[r2SCAN+rVV10] Zn/W co-doped zinc-blende AlN (12.5% Zn and 4.17% W, as fractions of cation sites), cell and ions relaxed to zero stress, single Al40Zn6W2N48 SQS cell (remark: not checked against measurements): cell parameter a = 4.412 angstrom
[r2SCAN on HSE06 geometries] polar orthorhombic HfO2 in Pca21, substitutional C impurity at the O site complexed with a substitutional Ta impurity at the Hf site, charge 0, spin 1/2, on the O site with 3 Hf at a mean 2.10 Å, about C1 symmetry, nucleus: O with 3 Hf at 2.14 to 2.24 Å and 1 Ta at 2.21 Å, 2.74 Å from the atom with the most spin (remark: this charge is never the stable one; the electron may be partly the host's own; in a test radical the isotropic part was over 25% off the all-electron value): isotropic ¹⁷O hyperfine constant A_iso = -23.3 MHz, uniaxial hyperfine constant b of the oxygen-17 nucleus (A∥ = a + 2b) = -6.30 MHz
[transition-state theory with Eckart tunneling on r2SCAN-D4//ωB97X-D3(BJ)] gas-phase metathesis (C5H5)2WH2 + TiCl4 → (C5H5)2WHCl + TiHCl3 (remark: not checked against measurements): log10 k_HPL at 100 °C (k in cm³/molecule/s) = -28.3, log10 k_HPL at 200 °C (k in cm³/molecule/s) = -25.6, log10 k_HPL at 300 °C (k in cm³/molecule/s) = -23.9, log10 k_HPL at 400 °C (k in cm³/molecule/s) = -22.6
[HSE06 ΔSCF on r2SCAN+rVV10 geometries] (0001) surface of AlN with three fluorine atoms for every four outermost aluminum atoms, C atom (bonded to 3 H and Si) of intact adsorbed SiMe3Cl, surface coverage 1.00 nm⁻² (remark: its lab check passed, but had no case like this; the slab has an unscreened polarization field; the slab's own field lowers the top's lines by roughly 0.55 eV against the substrate's; at best metastable, as a reacted form is lower; a bond of the surface opens): C 1s binding energy (referenced to the vacuum level of the adsorbate-free surface, calibrated to one measured line) = 290.77 eV
[r2SCAN] cubic ZnTe, substitutional Ti impurity at the Zn site, lowest-energy structure taken separately for each charge (remark: not checked against measurements): relaxation volume in charge state 0 = 10.6 Å^3, rate of change of formation energy with (001) in-plane biaxial tensile strain at charge 0 = -30 meV/%, strain derivative of the defect formation energy under uniaxial tension along [110], charge state 0 = -15 meV/%
[r2SCAN+rVV10 with HSE06 band edges] cubic Al4Sb3As in P-43m, substitutional H impurity at the Sb site, alloy with an ordered atomic arrangement (remark: a charge may not be stable): lowest charge state that is stable = -2 e
[HISS] Ga vacancy near the Al2O3/In0.5Ga0.5As(001) (As-terminated) interface, 5.4 Å into the In0.5Ga0.5As from interface 2, the lower As-terminated (001) face of In0.5Ga0.5As against Al2O3, at a site bonded to 4 As, Fermi level at the VBM of In0.5Ga0.5As, against α-Ga (remark: one site in one model; the defect moves or rebonds away from this site; not converged with the cell's size; a hybrid's energy for a metal is a doubtful reference; not checked against measurements): defect formation energy in charge state +1 = 2.61 eV
[r2SCAN on HSE06 geometries] 4H-SiC in P63mc, Mg on Si's site next to interstitial O, 4H polytype, charge +1, spin 1/2, on the quasi-cubic site of Si, about C1 symmetry, nucleus: O with 1 C at 1.31 Å, 1 Si at 1.70 Å and 1 Mg at 1.99 Å, part of the defect, 2.96 Å from the atom with the most spin: electric quadrupole interaction constant eQV_zz/h of O-17 = 9.09 MHz, net spin within the atom's Voronoi cell = -0.012 electrons
[r2SCAN+rVV10] wurtzite polymorph of ZnO with S substituting for 2.08 of every 100 anions, stress-free conditions, Zn48O47S computational cell, 48 formula units reversing polarization by the lowest-barrier unconstrained path located: cell volume per cation at the saddle point = 24.19 Å^3, transition-state c/a ratio = 1.614, calculated bandgap energy (at the transition state) = 1.21 eV
[rev-vdW-DF2] an adlayer of atomic Si on Al/Cu-terminated η2-CuAl(001) (axes b < c < a), 1.23 nm² cell (remark: not checked against measurements): ΔEf per adsorbate at 0.8 nm^-2 vs. SiH4(g) and H2(g), mean = -0.44 eV, ΔEf per adsorbate at 2.4 nm^-2 vs. SiH4(g) and H2(g), mean = -0.30 eV, ΔEf per adsorbate at 4.1 nm^-2 vs. SiH4(g) and H2(g), mean = -0.24 eV, ΔEf per adsorbate at 10.6 nm^-2 vs. SiH4(g) and H2(g), mean = -0.05 eV, ΔEf per adsorbate at 12.2 nm^-2 vs. SiH4(g) and H2(g), mean = -0.05 eV, ΔEf per adsorbate at 14.6 nm^-2 vs. SiH4(g) and H2(g), mean = -0.03 eV
[r2SCAN molecular dynamics] GaN in P63mc, recoiling Ga atom, wurtzite structure, bonded to 4 N, 192-atom cell at 0 K, kicked about 3° off [0001], 3° from pointing at a bonded neighbour, on a line that passes 0.1 Å from the N atom 1.9 Å ahead (remark: not checked against measurements; from the kinematics of one head-on collision with a free atom): lowest H ion impact energy that can deliver the threshold recoil for any residual damage = 730 eV, lowest He ion impact energy that can deliver the threshold recoil for any residual damage = 200 eV, lowest B ion impact energy that can deliver the threshold recoil for any residual damage = 88.2 eV, lowest F ion impact energy that can deliver the threshold recoil for any residual damage = 60.9 eV, lowest Ar ion impact energy that can deliver the threshold recoil for any residual damage = 44.3 eV, lowest As ion impact energy that can deliver the threshold recoil for any residual damage = 41.1 eV
[r2SCAN+rVV10//rev-vdW-DF2] decomposition of adsorbed Ir(CH2CHCH2)(CO)2 to adsorbed Ir(CH2CHCH2)(CO) and adsorbed CO on the Ir(100) surface (remark: this method puts whole depositions too far uphill): ΔrE for separately adsorbed species = -0.60 eV
[HISS] O on N's site with added H near the interface of pseudomorphic Al0.25Ga0.75N on GaN(0001), 3.4 Å into the Al0.25Ga0.75N from interface 1, the Ga face, (0001), of GaN against Al0.25Ga0.75N (remark: one site in one model; shallow levels aren't counted; its depth differs with its charge): thermodynamically stable charge state for EF at the GaN valence band maximum = 2 e, stable defect charge state at EF = EC of GaN = 0.00 e
[r2SCAN] Cu replacing Al at the coincidence interface of IrAl(110) with O-terminated α-quartz SiO2(0001), substitutional on Al (0.9 Å from the interface plane, one solute per 1.27 nm²), 10:6 commensurate cells, misorientation 0°, SiO2 strains 1.4% and -0.6% (remark: not checked against measurements; an idealized interface, with no sites tried inside the SiO2; the partner has distorted; the host has moments that may be an artifact): segregation energy relative to a substitutional site in bulk IrAl (negative = favorable segregation) = 1.64 eV
[r2SCAN+rVV10] amorphous SnO2, one H2 molecule, at one cell's bottleneck, in a ring of 4 Sn and 4 O atoms, centred 1.57 Å from the nearest atom of the undisturbed glass, closest contact H to O 1.82 Å (remark: not checked against measurements; a learned potential made the glass; bonds of the glass change; for the intact gas, which may also react with the glass): permeation energy barrier ΔE_perm (top of the easiest pathway through the glass, with the free gas as zero) = 1.97 eV, migration energy Em (deepest site to the peak of the lowest-barrier path across the glass) = 1.76 eV, change in the permeation barrier due to zero-point motion = 0.19 eV
[r2SCAN] amorphous In-Ga oxide (In:Ga = 1:5), O atom (of a hydroxyl; neighbours Ga at 2.00 Å (which has 5 O), In at 2.22 Å (6 O), In at 2.32 Å (5 O); H at 0.991 Å; 0.99 Å from the defect) at interstitial H (charge +1; as a hydroxyl; nearest metals Ga at 2.5 Å, Ga at 2.6 Å, In at 2.8 Å, Ga at 2.8 Å and In at 2.9 Å) (remark: not checked against measurements; a learned potential made the glass; without the cell's charged background, about 0.2 eV higher per unit of positive charge; with the core hole its sign may differ): O 1s BE shift (initial state only) vs. mean O BE of the defect-free film = 0.60 eV, O 1s binding energy shift in the initial-state approximation, relative to the same atom without the defect = 1.49 eV
[LAK on r2SCAN geometries] indium zinc oxide (amorphous, 2 In per 1 Zn), O atom (bonded to 4 In; 2.16 Å from the defect) at interstitial H (charge -1; as a hydroxyl; nearest metals Zn at 2.3 Å, In at 2.5 Å, In at 2.7 Å, In at 2.8 Å and In at 2.9 Å) (remark: such values missed their lab check; a learned potential made the glass; it may ionize in a larger cell; metals trap two of the electrons, and in HSE06 such forms are almost never as stable as charge +1): ¹⁷O NMR quadrupolar coupling parameter C_Q = 3.70 MHz
[ωB97M-V/SMD//B3LYP-D4] neutral-water cleavage of the Si-Si bond in SiH3-SiH3, a cluster model for silicon, in the aqueous phase, associative route in pure H₂O, 4 explicit waters in addition to the reactants (remark: this method missed its lab check): electronic complexation energy (reactant complex minus separated reactants) = -17.4 kJ mol⁻¹, electronic energy of the first transition structure (Si–O formation accompanied by 2 H transfers) measured from the reactants at infinite separation = 72.1 kJ mol⁻¹, ΔE_elec of the first intermediate (adduct) vs. separated reactants = 66.2 kJ mol⁻¹, electronic energy change from the separated reactants to the second transition state, in which the Si–Si bond is cleaved = 80.2 kJ mol⁻¹, ΔE_elec of INT2 (bond broken, new group on the center) vs. separated reactants = 72.7 kJ mol⁻¹, relative electronic energy of TS3 (transfer of 2 H, separated reactants = 0) = 73.2 kJ mol⁻¹
[HISS] alpha-quartz SiO2 in P3221, substitutional Ge impurity at the Si site complexed with an O vacancy, spin magnetic moments of 0 and 1 μB in charge states +2 and +1, respectively (remark: one charge is never the lowest (negative U); an unsure charge correction): mass-weighted lattice relaxation ΔQ between the +2 and +1 charge states = 6.65 amu^½ Å, maximum atomic displacement between charge states +2 and +1 = 0.73 angstrom
[PBEsol ΔSCF on HSE06 geometries] amorphous SiO2 on amorphous InGaZnO4 (model 2), O atom (bonded to 2 Si at 1.61 to 1.62 Å with an angle of 138°; 3.1 Å from the defect's centre; 2.3 Å into the amorphous SiO2 from the interface) at an O vacancy with added F (charge +1; 0.5 Å into the amorphous SiO2 from the interface) in a stack (remark: atoms' shifts narrowly missed their lab check; one small model of the interface; includes a wider rearrangement of the stack): ΔEB(O 1s) relative to the same atom in the defect-free system = -0.42 eV, O 1s chemical shift due to initial-state effects, relative to the same atom in the defect-free system = -0.93 eV, final-state (screening) contribution to the O 1s binding energy shift relative to the same atom in the defect-free structure = 0.51 eV
[PBE0-D3(BJ)//ωB97X-D3(BJ)] gas-phase dissociation W(CO)5(PMe3) → W(CO)4(PMe3) + CO (remark: not checked against measurements): bond dissociation energy D_0 = 2.11 eV
[harmonic transition-state theory on r2SCAN+rVV10//rev-vdW-DF2] reaction AlCpCl2* → AlCl2* + (Cp)* on Al-terminated D023-ZrAl3(110) (remark: the same calculation in rev-vdW-DF2 missed its lab check on barriers): lg(k_fwd/s⁻¹) at 200 °C = 9.2, lg(k_fwd/s⁻¹) at 300 °C = 9.9, lg(k_fwd/s⁻¹) at 400 °C = 10.3, log10 kb (s⁻¹ per site, unit coverages) at 300 °C = 10.5, log10 of the probability of reaction per surface impingement from the gas at 300 °C = 0.0
[r2SCAN] HfC in Fm-3m, Sn migration by the vacancy mechanism, on Hf's site, paired with a vacancy of Hf: Q_Bader(Sn), lowest-energy state = 1.06 e, magnetic moment of Sn in the lowest-energy state = 0 μ_B, ground-state relaxation volume = 3.5 Å^3, shortest Sn–C interatomic distance in the most stable configuration = 2.31 angstrom
[LAK on r2SCAN geometries] amorphous multicomponent oxide with In, Ga and Zn cations in a mole ratio of 3:1:1, O atom (bonded to 1 In and 2 Ga at 1.88 to 2.15 Å), sample 6, generated by quenching, no defect introduced (remark: such values missed their lab check; a learned potential made the glass; the sign means little, as η is near 1): ¹⁷O NMR quadrupolar coupling parameter C_Q = -4.39 MHz